Simulation summary

Formula & System & Theory & Remark & Mo 3d5/2 binding energy (referenced to the Fermi level, calibrated to one measured line) [eV] & Mo 3d5/2 CLS relative to the substrate component [eV] \\
\hline
half-monolayer (2×1) phase of O in triply coordinated sites on Mo(110) & surface Mo atom (bonded to 2 O and 10 Mo, and to S of the adsorbate; 1.1 Å below the adsorbate-free surface's top heavy atom) beside reacted EtSH (split into C2H5S (on Mo) and H (on Mo)), coverage 0.89 per nm² & PBEsol ΔSCF on r2SCAN+rVV10 geometries & its lab check passed, but had no case like this; other products may be lower & 228.28 & 0.38 \\